compound & space group & system & method & result \\
\hline
NaGeNO & Pca21 & +1.5% shear strain between [001] and [010] & GGA-PBEsol & average distance from each atom to its closest neighbor 1.913 Å; largest Ge–ligand distance in the first coordination shell 1.875 Å \\
WMo2ReS8 & P3m1 & +4.5% shear strain between [1-100] and [11-20] & PBE+D3(BJ) & average distance from each atom to its closest neighbor 2.385 Å; smallest first-neighbour distance of sulfur 2.380 Å; largest S–ligand distance in the first coordination shell 2.424 Å \\
Al4P3As & R3m & +1.5% shear strain between [0001] and [11-20] & GGA-PBE & average distance from each atom to its closest neighbor 2.392 Å; smallest first-neighbour distance of aluminum 2.384 Å; largest Al–ligand distance in the first coordination shell 2.475 Å \\
SnMoS4 & P-6m2 & +2.4% biaxial strain in the (0001) plane, other dimensions held & rev-vdW-DF2 & average distance from each atom to its closest neighbor 2.539 Å; smallest first-neighbour distance of tin 2.586 Å; largest Sn–ligand distance in the first coordination shell 2.586 Å \\
SrCu2Ge2 & I4/mmm & on the lattice of LaCu2Ge2 & GGA-PBEsol & average distance from each atom to its closest neighbor 2.589 Å; mean bond length between the Sr site and its 16 nearest neighbours 3.246 Å \\
WTeSe & - & nanosheet, +2.25% biaxial strain in its plane & GGA-PBEsol & average distance from each atom to its closest neighbor 2.597 Å; height difference Δz between the highest and lowest atoms 3.706 Å; smallest first-neighbour distance of tungsten 2.537 Å; largest W–ligand distance in the first coordination shell 2.720 Å \\
corundum-type rhodium(III) oxide & - & +1.5% biaxial strain in the (10-10) plane, other dimensions held & GGA-PBEsol & average distance from each atom to its closest neighbor 2.053 Å; smallest first-neighbour distance of oxygen 2.052 Å; largest O–ligand distance in the first coordination shell 2.089 Å \\
InGaSe2 & - & sheet, on the lattice of InGaS2 & GGA-PBEsol & average distance from each atom to its closest neighbor 2.516 Å; height difference Δz between the highest and lowest atoms 5.246 Å; mean bond length between the Se site and its 3 nearest neighbours 2.516 Å \\